First-principles data

PBEsol run on SiO₂(101) (α-cristobalite, 4.9 single silanols/nm²), band of the rock of CH3 bonded to Si (the highest in wavenumber of 3 such; 3 modes per cell) at the reacting site before the step O-SiMe3* + MoO2Cl2 → O-MoO2Cl* + SiMe3Cl (earlier: SiMe3(NMe2) binds at O-H and loses NMe2 as HNMe2), 1.6 nm² supercell (remark: not checked against measurements; rough, from few k-points) finished: sum of the two in-plane components of the infrared intensity per cell = 370 km/mol